At the optB88-vdW level, AgF2 (Cmce) (+1% biaxial strain in the (010) plane) shows a DOS near EF (about ±0.2 eV) of 0.562 states/eV per atom.
According to N12, AgPt₄Sr₂As₃ (P4̄m2) (at the lattice parameters of Sr₂Pt₄AgSb₃) (remark: doubtful) has a DOS near EF (about ±0.2 eV) of 0.553 states/eV per atom.
According to MS-PBEl, Zr5Te4 (I4/m) (+3% uniaxial strain along [100], other dimensions held) has a DOS near EF (about ±0.2 eV) of 0.638 states/eV per atom.
At the LDA level, Hf3IrPdIn3 (P-6) shows a DOS near EF (about ±0.2 eV) of 0.408 states/eV per atom.
At the PBEsol level, Sn₂NiCu₄Ag (Pmm2) (-3% strain applied along the [010] axis) shows a DOS near EF (about ±0.2 eV) of 0.335 states/eV per atom, a ΔE vs. the undeformed cell of 5.508 meV/atom and an axial stress under uniaxial loading (tensile positive) of -4.374 GPa.
At the HSE06 level, PdHf (P4/nmm) (-3% (110) biaxial strain) shows a DOS near EF (about ±0.2 eV) of 0.523 states/eV per atom, a mean Fermi velocity ⟨vF⟩ of 3.522 10⁵ m/s, a ΔE vs. the undeformed cell of 30.04 meV/atom and a mean in-plane stress (negative in compression) of -9.594 GPa.
At the r2SCAN level, Re₇V (P4/mmm) shows a DOS near EF (about ±0.2 eV) of 0.815 states/eV per atom, a VRH shear modulus G of 146.7 GPa, a Young's modulus (Voigt–Reuss–Hill average) of 387.9 GPa, a C11 of 577.9 GPa, a C12 of 217.2 GPa and a C13 of 299.5 GPa.
At the SCAN level, RhV₅Si₂ (P4̄m2) shows a DOS near EF (about ±0.2 eV) of 0.659 states/eV per atom.
According to r2SCAN, IrTa₂ (I4/mmm) has a DOS near EF (about ±0.2 eV) of 0.936 states/eV per atom, a mean Fermi velocity ⟨vF⟩ of 3.723 10⁵ m/s, a VRH shear modulus G of 46.52 GPa, a Young's modulus (Voigt–Reuss–Hill average) of 131.6 GPa, a C11 of 354.1 GPa and a C12 of 193.2 GPa.
According to r2SCAN, AgNiCo₈ (P3m1) (+3% biaxial strain parallel to (112̄0), zero out-of-plane strain) has a DOS near EF (about ±0.2 eV) of 0.620 states/eV per atom, a DOS spin polarization near EF of -58.32 % and a largest atomic spin magnetic moment of 1.887 μ_B.
According to r²SCAN+rVV10, Co₃VB₂ (P6/mmm) has a DOS near EF (about ±0.2 eV) of 0.702 states/eV per atom.
According to HSEsol, Al₅Cu₃NiRh (P4mm) (+1% (100) biaxial strain) has a DOS near EF (about ±0.2 eV) of 0.225 states/eV per atom and a mean in-plane stress (negative in compression) of 1.059 GPa.